crystal	case	functional	remark	adsorption energy relative to that on the clean surface (positive = destabilized) [eV]
Mo(cyclo[CCHCHCHCHCH]) adsorbed on Si-terminated tetragonal MoSi2(112) precovered with 9.7 Si per nm²	1.24 nm² cell	r2SCAN+rVV10//rev-vdW-DF2	the same calculation in rev-vdW-DF2 missed its lab check on clean surfaces; the surface itself rearranges; the layer rearranges into a lower form than its reference; it binds differently on the clean surface	0.85
Ir(acac)3 adsorbed on Ir(111) precovered with 3.7 NH per nm²	1.61 nm² cell, acac: acetylacetonate	optB88-vdW//rev-vdW-DF2	the same calculation in rev-vdW-DF2 missed its lab check on clean surfaces; the search may have missed a lower arrangement of the layer; it binds differently on the clean surface	0.74
H2 adsorbed on Mo(110) precovered with 7.1 F per nm²	1.12 nm² cell	r2SCAN+rVV10//rev-vdW-DF2	the same calculation in rev-vdW-DF2 missed its lab check on clean surfaces; the layer rearranges into a higher form than its reference, and a lower one may exist; it may split as it lands	0.26
SiH$_3$SiHSiH$_3$ adsorbed on silicon-terminated CoSi$_2$(111) after deposition of 16.1 at./nm² of silicon	1.12 nm² cell	RPBE//rev-vdW-DF2	the same calculation in rev-vdW-DF2 missed its lab check on clean surfaces; a bond is so stretched that an adsorbate may be little more than its pieces; an adsorbed state may be short-lived	0.41
adsorbed HCO on Rh(111) with preadsorbed CHC at 4.0 per nm²	1.01 nm² cell	RPBE//rev-vdW-DF2	the same calculation in rev-vdW-DF2 missed its lab check on clean surfaces; the surface itself rearranges; the layer rearranges into a lower form than its reference; an adsorbed state may be short-lived	0.12
O adatom on Ru(0001) precovered with 7.5 O atoms per nm²	1.59 nm² cell	optB88-vdW//rev-vdW-DF2	the same calculation in rev-vdW-DF2 missed its lab check on clean surfaces; the clean surface's cell may differ in width	0.74
atomic Si adsorbed on Si-terminated C54-TiSi2(111) precovered with 8.8 Si per nm²	1.36 nm² cell	r2SCAN+rVV10//rev-vdW-DF2	the same calculation in rev-vdW-DF2 missed its lab check on clean surfaces; the surface itself rearranges	0.46
Ni(cyclo[CCHCHCHCH]) adsorbed on Al/Ni-terminated NiAl(110) precovered with 3.2 I per nm²	0.94 nm² cell	r2SCAN+rVV10//rev-vdW-DF2	the same calculation in rev-vdW-DF2 missed its lab check on clean surfaces; it binds differently on the clean surface	-0.31
atomic H adsorbed on Ni/Si-terminated NiSi(111) precovered with 1.3 (Cp) per nm²	1.54 nm² cell	optB88-vdW//rev-vdW-DF2	the same calculation in rev-vdW-DF2 missed its lab check on clean surfaces; the clean surface's cell may differ in width	-0.03
Al(CH3)3 adsorbed on Al-terminated RuAl(100) precovered with 1.2 (EtCp) per nm²	1.61 nm² cell	RPBE//rev-vdW-DF2	the same calculation in rev-vdW-DF2 missed its lab check on clean surfaces; the search may have missed a lower arrangement of the layer; the clean surface's cell may differ in width	0.41